Within PBEsol, from the optical spectrum, Sr3Hg2 (space group P4/mbm) (wavelength: 555, thickness: 10) is found to have a plasma energy of the free electrons of 2.69 eV.
Within r²SCAN, from the optical spectrum, HfBi (space group Cmcm) is found to have a plasma energy of the free electrons of 2.52 eV.